Relaxed structures from a DFT study of C on Ga's site at the Ga core of the Frank partial of vacancy type in GaAs (F-43m)

They can include metastable forms and reference structures, such as a clean host or a free molecule. Learned potentials proposed many of the starting structures, and made any amorphous part.

The defect in the dipole's cell (As308CGa307, net moment 1 μB), relaxed in r2SCAN:
616
Lattice="21.3215 -21.2769 -1.8854 20.0624 21.2769 1.9412 0 0 16.0337" pbc="T T T"
As 23.969 -11.872 0.05
Ga 26.288 -11.034 0.029
As 26.294 -8.574 0.036
Ga 28.539 -7.6 0.009
As 33.066 -7.441 0.037
Ga 7.868 -6.646 0.042
Ga 35.276 -6.259 0.045
As 28.519 -5.191 0.026
Ga 24.013 -4.539 0.042
As 7.919 -4.176 0.03
Ga 30.564 -3.865 0.031
As 35.285 -3.738 0.039
Ga 10.283 -3.623 -0.032
Ga 3.354 -2.959 0.026
Ga 37.642 -2.853 0.045
As 24.105 -2.105 0.043
Ga 29.553 -1.686 0.021
Ga 26.366 -1.224 0.024
As 3.496 -0.473 0.037
As 37.719 -0.359 0.03
As 19.104 -18.348 0.081
Ga 21.49 -17.583 0.087
As 21.581 -15.119 0.069
Ga 23.938 -14.336 0.058
Ga 16.934 -14.113 0.075
As 16.995 -11.647 0.069
Ga 19.342 -10.954 0.065
Ga 12.424 -10.423 0.078
As 19.38 -8.503 0.063
As 12.446 -7.965 0.09
Ga 21.702 -7.754 0.054
Ga 14.814 -7.4 0.06
As 21.714 -5.308 0.056
As 14.854 -4.966 0.064
Ga 17.2 -4.331 0.071
As 17.262 -1.911 0.096
Ga 19.578 -1.173 0.08
Ga 12.709 -0.599 0.096
Ga 14.963 2.116 0.218
As 12.608 1.733 0.87
Ga 9.47 7.576 1.787
As 7.358 6.187 1.938
As 14.091 7.656 1.925
As 9.532 10.036 1.877
As 16.306 11.027 1.948
Ga 11.683 11.346 1.915
Ga 27.458 -14.285 2.034
As 27.475 -11.781 2.04
Ga 29.686 -10.61 2.016
As 29.765 -8.145 2.031
Ga 25.156 -7.754 2.044
Ga 31.891 -6.755 2.046
As 25.162 -5.299 2.043
Ga 27.416 -4.361 2.027
As 31.89 -4.242 2.046
As 4.507 -3.839 2.029
Ga 6.897 -3.17 2.032
Ga 34.072 -2.925 2.037
As 27.747 -1.929 2.011
As 7.174 -0.655 2.022
As 34.06 -0.324 2.016
Ga 4.812 0.315 2.017
Ga 38.947 0.448 2.04
As 4.968 2.818 2.007
As 32.143 3.429 2.021
Ga 7.375 3.608 2.017
Ga 34.523 4.007 2.018
As 25.287 4.373 2.04
As 18.534 4.524 2.047
Ga 20.819 5.308 2.031
As 34.638 6.495 2.009
As 27.738 7.271 2.046
As 20.84 7.745 1.995
Ga 30.098 7.834 2.011
Ga 23.153 8.484 2
Ga 16.335 8.586 1.963
As 30.119 10.295 2.002
As 23.186 10.925 1.983
Ga 25.529 11.598 1.987
Ga 18.611 11.867 1.963
As 25.565 14.046 1.976
As 18.637 14.322 1.951
Ga 20.977 15.105 1.963
As 21.045 17.564 1.953
As 22.679 -18.409 2.097
Ga 17.934 -17.499 2.084
As 25.117 -15.146 2.065
As 18.06 -15.018 2.076
Ga 20.421 -14.279 2.074
As 20.48 -11.814 2.066
As 13.522 -11.384 2.069
Ga 22.816 -11.04 2.057
Ga 15.879 -10.744 2.071
As 22.847 -8.58 2.055
As 15.917 -8.286 2.074
As 8.961 -7.575 2.053
Ga 18.267 -7.631 2.068
Ga 11.311 -6.972 2.062
As 18.304 -5.191 2.075
As 11.329 -4.487 2.069
Ga 20.621 -4.451 2.066
Ga 13.738 -4.119 2.067
As 20.716 -2.012 2.074
As 13.714 -1.723 2.077
Ga 23.028 -1.242 2.065
Ga 16.091 -1.078 2.084
Ga 31.791 0.932 2.12
As 23.078 1.184 2.088
As 16.263 1.314 2.094
Ga 25.409 1.979 2.087
Ga 18.528 2.094 2.064
Ga 27.654 4.806 2.087
Ga 13.992 5.262 2.128
As 11.569 4.747 2.538
As 12.751 1.496 3.387
As 10.847 6.888 3.662
Ga 12.895 8.283 3.906
As 12.89 10.716 3.924
As 15.148 14.25 3.939
As 17.503 17.596 3.942
As 19.968 20.875 3.943
Ga 26.281 -11.024 4.044
As 26.298 -8.558 4.047
As 12.45 -7.949 4.042
Ga 28.53 -7.54 4.025
As 33.074 -7.458 4.042
As 28.526 -5.129 4.036
Ga 30.559 -3.759 4.038
As 35.282 -3.74 4.043
Ga 3.355 -2.963 4.026
Ga 29.567 -1.532 4.04
As 3.502 -0.478 3.998
As 37.704 -0.359 4.044
Ga 1.161 0.394 3.991
Ga 35.345 0.492 4.006
Ga 21.865 2.023 4.045
Ga 15.047 2.111 4.03
As 8.556 2.612 4.045
As 35.617 3.029 4.019
Ga 3.748 3.651 3.993
As 21.903 4.456 4.044
Ga 17.428 5.348 4.048
As 31.145 6.841 4.02
Ga 33.526 7.418 4.015
As 24.264 7.631 4.006
As 17.436 7.781 3.988
Ga 26.608 8.267 3.981
Ga 19.731 8.589 4.001
As 26.643 10.7 3.984
As 19.747 11.036 3.975
Ga 29.016 11.241 3.998
Ga 15.131 11.774 3.951
Ga 22.073 11.799 3.983
As 22.12 14.254 3.97
Ga 24.475 14.964 3.982
Ga 17.466 15.129 3.953
Ga 19.871 18.398 3.953
As 19.105 -18.348 4.093
Ga 21.492 -17.585 4.101
As 21.581 -15.12 4.081
Ga 23.937 -14.337 4.072
Ga 16.942 -14.108 4.075
As 23.966 -11.869 4.062
As 17.003 -11.642 4.072
Ga 19.351 -10.943 4.069
Ga 12.434 -10.406 4.055
As 19.394 -8.49 4.069
Ga 21.72 -7.733 4.06
Ga 14.814 -7.378 4.083
Ga 7.861 -6.642 4.057
Ga 35.278 -6.261 4.055
As 21.75 -5.278 4.065
As 14.844 -4.94 4.094
Ga 24.059 -4.491 4.054
Ga 17.195 -4.328 4.077
As 7.904 -4.168 4.061
Ga 37.637 -2.855 4.057
As 24.203 -2.033 4.065
As 17.255 -1.908 4.069
Ga 19.569 -1.167 4.059
Ga 26.499 -1.131 4.07
Ga 12.714 -0.789 4.136
Ga 8.249 0.109 4.147
As 30.132 0.822 4.071
As 19.569 1.264 4.091
Ga 31.087 4.352 4.053
As 15.168 4.504 4.089
Ga 24.201 5.207 4.056
Ga 10.273 -3.647 4.175
As 26.598 1.301 4.2
As 28.667 3.863 4.203
Ga 11.031 3.091 4.252
As 10.357 -1.227 4.814
C 28.394 1.967 4.85
Ga 9.556 7.334 5.787
As 9.597 9.885 5.832
Ga 31.831 0.896 5.916
As 7.347 6.15 5.9
As 13.992 7.525 5.94
Ga 11.685 11.321 5.925
Ga 27.492 -14.306 6.046
As 27.489 -11.797 6.035
Ga 29.714 -10.654 5.955
As 29.774 -8.173 6.003
Ga 31.886 -6.759 6.031
As 31.877 -4.243 6.039
As 4.472 -3.854 6.039
Ga 34.058 -2.94 6.036
As 34.052 -0.328 5.994
Ga 4.667 0.336 6.028
Ga 38.952 0.447 6.049
As 22.929 1.17 6.05
As 4.952 2.82 5.996
As 32.182 3.405 6.041
Ga 7.376 3.6 6.016
Ga 34.551 4.014 6.025
Ga 20.799 5.297 6.05
As 34.646 6.5 6.021
As 27.704 7.458 6.006
As 20.853 7.737 6.003
Ga 30.101 7.868 6.01
Ga 16.247 8.517 5.983
Ga 23.162 8.488 6.009
As 30.13 10.322 6.003
As 23.186 10.927 5.991
As 16.282 10.98 5.962
Ga 25.534 11.577 5.997
Ga 18.59 11.844 5.976
As 25.565 14.031 5.989
As 18.627 14.306 5.961
Ga 20.969 15.096 5.971
As 21.044 17.558 5.958
As 22.691 -18.408 6.109
Ga 17.935 -17.497 6.095
As 25.136 -15.147 6.073
As 18.055 -15.015 6.083
Ga 20.415 -14.278 6.081
As 20.477 -11.813 6.074
As 13.537 -11.322 6.074
Ga 22.811 -11.04 6.065
Ga 15.899 -10.733 6.077
As 22.844 -8.58 6.064
As 15.929 -8.288 6.075
Ga 25.152 -7.757 6.051
As 8.976 -7.581 6.059
Ga 18.273 -7.627 6.074
Ga 11.361 -7.099 6.074
As 25.158 -5.305 6.06
As 18.301 -5.192 6.077
As 11.415 -4.67 6.082
Ga 20.615 -4.456 6.066
Ga 27.417 -4.391 6.054
Ga 13.751 -4.016 6.1
Ga 6.839 -3.172 6.062
As 20.679 -2.022 6.067
As 27.752 -1.969 6.084
As 13.862 -1.571 6.143
Ga 22.994 -1.255 6.056
Ga 16.212 -1.035 6.089
As 6.926 -0.64 6.083
As 16.064 1.367 6.136
Ga 25.181 1.956 6.083
Ga 18.397 2.11 6.083
As 25.297 4.375 6.06
As 18.502 4.536 6.074
Ga 13.896 5.076 6.076
Ga 27.622 5.072 6.062
As 12.108 3.431 6.389
Ga 28.52 1.895 6.991
As 10.388 -1.191 7.341
As 10.703 6.866 7.843
As 30.428 0.563 7.907
Ga 12.829 8.205 7.937
As 12.873 10.667 7.934
As 15.143 14.243 7.95
Ga 26.289 -11.033 8.044
As 26.297 -8.573 8.05
Ga 28.545 -7.603 8.028
As 33.065 -7.442 8.041
As 28.53 -5.193 8.048
As 7.92 -4.176 8.047
Ga 10.284 -3.622 7.984
Ga 3.356 -2.961 8.046
Ga 29.544 -1.671 8.002
Ga 26.363 -1.222 8.036
As 37.681 -0.354 8.044
Ga 8.337 0.204 7.962
Ga 1.158 0.395 8.029
Ga 35.311 0.506 8.019
As 26.412 1.162 8.003
As 8.586 2.822 8.044
As 35.617 3.035 8.032
Ga 3.769 3.652 8.002
As 28.732 4.103 7.984
Ga 31.122 4.486 8
Ga 24.193 5.217 8.045
As 31.206 6.939 8.015
Ga 33.57 7.488 8.019
As 24.26 7.638 8.025
As 17.445 7.78 7.985
Ga 26.606 8.263 8.039
Ga 19.738 8.585 7.997
As 26.64 10.696 8.013
As 19.748 11.032 7.982
Ga 29.012 11.239 8.008
Ga 15.111 11.758 7.958
Ga 22.072 11.794 7.993
As 22.112 14.247 7.98
Ga 24.463 14.952 7.987
Ga 17.464 15.127 7.962
As 17.505 17.598 7.95
Ga 19.878 18.4 7.961
As 19.991 20.878 7.951
As 19.104 -18.347 8.1
Ga 21.491 -17.582 8.105
As 21.58 -15.118 8.084
Ga 23.938 -14.336 8.074
Ga 16.944 -14.106 8.088
As 23.969 -11.871 8.065
As 17.001 -11.64 8.084
Ga 19.347 -10.95 8.08
Ga 12.432 -10.409 8.092
As 19.383 -8.5 8.079
As 12.45 -7.954 8.104
Ga 21.705 -7.752 8.07
Ga 14.819 -7.393 8.075
Ga 7.869 -6.646 8.059
Ga 35.271 -6.253 8.061
As 21.715 -5.306 8.072
As 14.854 -4.961 8.078
Ga 24.015 -4.539 8.064
Ga 17.2 -4.329 8.084
Ga 30.569 -3.848 8.062
As 35.273 -3.726 8.052
Ga 37.633 -2.849 8.061
As 24.102 -2.103 8.066
As 17.257 -1.91 8.106
Ga 19.572 -1.172 8.085
Ga 12.709 -0.598 8.113
As 3.497 -0.475 8.056
As 19.574 1.259 8.059
Ga 21.868 2.021 8.068
As 15.11 4.52 8.12
As 21.904 4.454 8.054
Ga 17.384 5.35 8.085
Ga 14.963 2.116 8.237
Ga 10.728 4.36 8.16
As 12.609 1.733 8.893
Ga 9.47 7.575 9.801
As 14.092 7.655 9.942
As 9.531 10.036 9.89
Ga 11.683 11.345 9.925
Ga 27.457 -14.287 10.05
Ga 29.686 -10.619 10.031
Ga 27.413 -4.377 10.045
As 4.51 -3.843 10.048
Ga 6.899 -3.172 10.05
Ga 34.047 -2.927 10.049
As 27.725 -1.945 10.045
As 7.177 -0.656 10.038
As 34.006 -0.296 10.013
Ga 4.816 0.315 10.034
Ga 38.933 0.45 10.049
Ga 31.795 1.025 9.962
Ga 25.32 1.964 10.046
As 4.97 2.818 10.024
As 32.142 3.49 10.022
Ga 7.376 3.608 10.033
Ga 34.535 4.026 10.027
As 25.295 4.367 10.045
Ga 27.644 4.902 10.034
As 7.359 6.187 9.954
As 34.648 6.513 10.025
As 27.729 7.34 10.019
As 20.842 7.745 10.017
Ga 30.104 7.861 10.025
Ga 23.153 8.489 10.026
Ga 16.337 8.583 9.983
As 30.125 10.316 10.015
As 23.187 10.929 10.004
As 16.308 11.025 9.968
Ga 25.53 11.597 10.009
Ga 18.613 11.866 9.983
As 25.567 14.045 9.994
As 18.638 14.321 9.97
Ga 20.978 15.104 9.982
As 21.046 17.563 9.972
As 22.679 -18.409 10.113
Ga 17.93 -17.496 10.101
As 25.116 -15.147 10.081
As 18.058 -15.016 10.092
Ga 20.42 -14.281 10.091
As 20.479 -11.816 10.083
As 27.472 -11.785 10.056
As 13.548 -11.341 10.085
Ga 22.815 -11.045 10.072
Ga 15.9 -10.72 10.089
As 22.844 -8.586 10.071
As 15.926 -8.27 10.09
As 29.763 -8.157 10.05
Ga 25.153 -7.764 10.058
As 8.963 -7.573 10.071
Ga 18.273 -7.624 10.084
Ga 11.313 -6.969 10.08
Ga 31.895 -6.781 10.056
As 25.156 -5.312 10.062
As 18.3 -5.187 10.089
As 11.33 -4.485 10.086
Ga 20.614 -4.454 10.079
As 31.891 -4.273 10.061
Ga 13.739 -4.118 10.084
As 20.692 -2.017 10.083
As 13.714 -1.723 10.094
Ga 22.995 -1.248 10.074
Ga 16.092 -1.078 10.1
As 23.011 1.18 10.061
As 16.264 1.314 10.114
Ga 18.529 2.093 10.087
As 18.531 4.523 10.069
Ga 13.993 5.261 10.147
Ga 20.815 5.307 10.057
As 11.569 4.747 10.554
As 12.755 1.497 11.411
As 10.846 6.888 11.678
Ga 12.894 8.284 11.921
As 12.888 10.717 11.937
Ga 28.515 -7.575 12.045
Ga 3.356 -2.963 12.041
Ga 29.537 -1.693 12.009
As 3.503 -0.478 12.011
As 37.689 -0.353 12.049
Ga 1.161 0.393 12.002
As 30.526 0.503 12.015
Ga 35.328 0.513 12.019
As 35.606 3.043 12.036
Ga 3.748 3.651 12.009
As 31.21 6.934 12.034
Ga 33.575 7.476 12.034
As 24.273 7.621 12.024
As 17.438 7.778 12.009
Ga 26.616 8.26 12.008
Ga 19.733 8.586 12.023
As 26.647 10.696 12.005
As 19.749 11.034 11.995
Ga 29.019 11.244 12.018
Ga 15.129 11.775 11.967
Ga 22.075 11.798 12.005
As 15.146 14.253 11.953
As 22.122 14.253 11.99
Ga 24.479 14.958 12.003
Ga 17.465 15.132 11.968
As 17.5 17.6 11.955
Ga 19.87 18.399 11.968
As 19.959 20.876 11.955
As 19.101 -18.348 12.109
Ga 21.488 -17.587 12.117
As 21.577 -15.122 12.099
Ga 23.933 -14.343 12.09
Ga 16.941 -14.113 12.096
As 23.96 -11.877 12.08
As 17 -11.647 12.09
Ga 19.346 -10.954 12.088
Ga 26.274 -11.037 12.062
Ga 12.438 -10.398 12.076
As 26.284 -8.577 12.065
As 19.382 -8.503 12.087
As 12.451 -7.943 12.061
Ga 21.704 -7.757 12.078
As 33.076 -7.465 12.058
Ga 14.816 -7.375 12.101
Ga 7.862 -6.645 12.077
Ga 35.275 -6.259 12.067
As 21.715 -5.311 12.081
As 28.5 -5.177 12.056
As 14.844 -4.938 12.112
Ga 24.016 -4.545 12.069
Ga 17.194 -4.327 12.095
As 7.905 -4.171 12.08
Ga 30.556 -3.871 12.061
As 35.278 -3.731 12.052
Ga 37.635 -2.849 12.069
As 24.104 -2.111 12.076
As 17.251 -1.908 12.087
Ga 19.564 -1.168 12.078
Ga 26.368 -1.233 12.059
As 26.397 1.15 12.068
As 19.578 1.263 12.112
Ga 21.878 2.019 12.072
Ga 15.054 2.11 12.054
As 8.557 2.612 12.062
As 28.732 4.113 12.068
As 15.168 4.504 12.11
As 21.916 4.452 12.061
Ga 31.12 4.477 12.055
Ga 24.221 5.193 12.072
Ga 17.429 5.345 12.072
Ga 10.274 -3.649 12.194
Ga 12.716 -0.79 12.155
Ga 8.251 0.108 12.164
Ga 11.031 3.091 12.269
As 10.358 -1.228 12.833
Ga 28.615 1.819 12.806
Ga 9.555 7.332 13.804
As 9.597 9.881 13.85
As 7.346 6.149 13.917
Ga 11.685 11.315 13.942
Ga 29.715 -10.659 13.975
As 29.773 -8.18 14.023
As 34.126 -0.34 14.044
Ga 4.666 0.336 14.043
Ga 31.935 0.863 14.029
As 4.952 2.82 14.013
As 32.147 3.405 14.044
Ga 7.376 3.6 14.033
Ga 34.521 4.012 14.046
As 34.646 6.502 14.039
As 27.714 7.446 14.039
As 13.989 7.528 13.957
As 20.86 7.731 14.022
Ga 30.11 7.876 14.036
Ga 16.246 8.518 13.999
Ga 23.171 8.48 14.027
As 30.134 10.329 14.025
As 23.191 10.919 14.01
As 16.28 10.981 13.977
Ga 25.541 11.561 14.024
Ga 18.589 11.845 13.991
As 25.568 14.02 14.011
As 18.627 14.307 13.976
Ga 20.969 15.097 13.987
As 21.044 17.559 13.973
As 22.689 -18.408 14.125
Ga 17.925 -17.499 14.111
As 25.134 -15.148 14.09
As 18.052 -15.018 14.104
Ga 20.413 -14.281 14.101
Ga 27.492 -14.308 14.064
As 20.474 -11.817 14.094
As 27.488 -11.8 14.054
As 13.535 -11.327 14.093
Ga 22.809 -11.043 14.084
Ga 15.895 -10.737 14.094
As 22.841 -8.584 14.083
As 15.925 -8.292 14.093
Ga 25.149 -7.759 14.071
As 8.975 -7.587 14.079
Ga 18.269 -7.632 14.092
Ga 11.36 -7.102 14.095
Ga 31.893 -6.776 14.054
As 25.156 -5.309 14.074
As 18.295 -5.196 14.096
As 11.415 -4.672 14.102
Ga 20.608 -4.461 14.086
Ga 27.412 -4.37 14.066
As 31.893 -4.266 14.06
Ga 13.752 -4.017 14.12
As 4.472 -3.855 14.055
Ga 6.839 -3.172 14.079
Ga 34.074 -2.95 14.061
As 20.665 -2.027 14.089
As 27.744 -1.943 14.061
Ga 22.975 -1.26 14.078
Ga 16.215 -1.036 14.112
As 6.926 -0.64 14.099
Ga 38.955 0.447 14.057
As 22.955 1.167 14.079
Ga 25.23 1.916 14.071
Ga 18.418 2.105 14.111
As 25.343 4.342 14.056
As 18.511 4.533 14.094
Ga 13.894 5.079 14.094
Ga 27.673 5.051 14.063
Ga 20.811 5.289 14.068
As 13.865 -1.572 14.163
As 16.079 1.367 14.159
As 12.106 3.435 14.406
Ga 28.636 1.806 15.276
As 10.387 -1.191 15.36
As 10.702 6.868 15.861
Ga 8.335 0.204 15.979
Ga 1.157 0.396 16.044
As 30.555 0.495 16.04
As 35.608 3.03 16.047
Ga 3.767 3.651 16.018
Ga 31.126 4.461 16.05
Ga 24.223 5.193 16.036
As 31.208 6.922 16.035
Ga 33.567 7.482 16.038
As 24.27 7.619 16.04
As 17.445 7.78 15.999
Ga 12.827 8.207 15.955
Ga 19.738 8.585 16.01
As 12.871 10.669 15.955
As 26.646 10.668 16.045
As 19.748 11.032 15.997
Ga 29.012 11.232 16.03
Ga 15.109 11.76 15.972
Ga 22.072 11.793 16.008
As 15.142 14.245 15.962
As 22.112 14.246 15.995
Ga 24.463 14.952 16.002
Ga 17.462 15.129 15.975
As 17.505 17.6 15.962
Ga 19.878 18.402 15.974
As 19.994 20.879 15.96
Ga 35.363 0.496 16.067
As 26.422 1.157 16.063
As 19.608 1.258 16.091
Ga 21.916 2.014 16.107
As 8.585 2.822 16.061
As 28.736 4.094 16.05
As 21.925 4.448 16.07
As 15.11 4.521 16.136
Ga 17.385 5.35 16.099
Ga 26.622 8.223 16.08
Ga 10.726 4.361 16.179
